At the PBEsol on HSE06 geometries level, an interstitial Fe atom in α-quartz SiO₂ (charge +2, spin 2, about C1 symmetry, nucleus: Fe with 5 O at 2.00 to 2.31 Å, part of the defect and with the most spin) (remark: transition-metal guests' couplings missed their lab check; the orbital term is left out, and may be large) shows a ⁵⁷Fe Fermi contact coupling of -12.1 MHz and a ⁵⁷Fe dipolar hyperfine parameter A_dip (A∥ = A_iso + 2A_dip) of 4.97 MHz.

According to PBEsol on HSE06 geometries, Fe on Si's site in 4H-SiC (P63mc) (4H polytype, charge +1, spin 3/2, on the hexagonal site of Si, about C3v symmetry, nucleus: Fe with 4 C at 1.94 to 1.95 Å, part of the defect and with the most spin) (remark: transition-metal guests' couplings missed their lab check; the ground state is unsure; not a gapped ground state in this method; the orbital term is left out, and may be large) has a ⁵⁷Fe Fermi contact coupling of -7.99 MHz and a ⁵⁷Fe dipolar hyperfine parameter A_dip (A∥ = A_iso + 2A_dip) of 3.67 MHz.

At the DFT-HSE06 level, substitutional Fe on the Ti site in rutile TiO₂ (charge 0, spin 2, about D2h symmetry, nucleus: Fe with 6 O at 1.87 to 2.06 Å, part of the defect and with the most spin) (remark: transition-metal guests' couplings missed their lab check; the orbital term is left out, and may be large) shows a ⁵⁷Fe Fermi contact coupling of -14.7 MHz and a ⁵⁷Fe dipolar hyperfine parameter A_dip (A∥ = A_iso + 2A_dip) of 3.39 MHz.

According to DD-PBE0 on HSE06 geometries, a defect pair of the Ga vacancy and substitutional Fe on the Ga site in wurtzite GaN (charge -3, spin 5/2, about C1 symmetry, nucleus: Fe with 4 N at 1.83 to 2.03 Å, part of the defect and with the most spin) (remark: transition-metal guests' couplings missed their lab check; the orbital term is left out, and may be large) has a ⁵⁷Fe Fermi contact coupling of -11.9 MHz and a ⁵⁷Fe dipolar hyperfine parameter A_dip (A∥ = A_iso + 2A_dip) of 0.58 MHz.

At the DD-PBE0 on HSE06 geometries level, substitutional Fe on the Hf site in ordered Hf₀.₅Zr₀.₅O₂ (Pc) (polar orthorhombic phase, Hf and Zr in alternate (001) planes, charge -1, spin 5/2, about C1 symmetry, nucleus: Fe with 6 O at 1.97 to 2.23 Å, part of the defect and with the most spin) (remark: transition-metal guests' couplings missed their lab check; the orbital term is left out, and may be large) shows a ⁵⁷Fe Fermi contact coupling of -20.2 MHz and a ⁵⁷Fe dipolar hyperfine parameter A_dip (A∥ = A_iso + 2A_dip) of -0.09 MHz.

According to DFT-HSE06, an interstitial Fe atom in alpha-Al₂O₃ (R-3c) (charge +3, spin 1/2, about Ci symmetry, nucleus: Fe with 6 O at 1.88 to 1.89 Å and 2 Al at 2.27 Å, part of the defect and with the most spin) (remark: transition-metal guests' couplings missed their lab check; the orbital term is left out, and may be large) has a ⁵⁷Fe Fermi contact coupling of -14.2 MHz and a ⁵⁷Fe dipolar hyperfine parameter A_dip (A∥ = A_iso + 2A_dip) of 16.2 MHz.

At the DFT-HSE06 level, a defect pair of an interstitial Fe atom and a Zn substitutional in diamond cubic Si (Fd-3m) (charge 0, spin 2, about Cs symmetry, nucleus: Fe with 1 Zn at 2.41 Å and 9 Si at 2.48 to 2.91 Å, part of the defect and with the most spin) (remark: transition-metal guests' couplings missed their lab check; the orbital term is left out, and may be large) shows a ⁵⁷Fe Fermi contact coupling of -11.8 MHz and a ⁵⁷Fe dipolar hyperfine parameter A_dip (A∥ = A_iso + 2A_dip) of -3.04 MHz.

According to DFT-HSE06, an interstitial Fe atom in beta-Si₃N₄ (charge -2, spin 1, about Cs symmetry, nucleus: Fe with 4 Si at 2.29 to 2.42 Å and 3 N at 2.37 to 2.45 Å, part of the defect and with the most spin) (remark: transition-metal guests' couplings missed their lab check; the orbital term is left out, and may be large) has a ⁵⁷Fe Fermi contact coupling of 23.7 MHz and a ⁵⁷Fe dipolar hyperfine parameter A_dip (A∥ = A_iso + 2A_dip) of 2.05 MHz.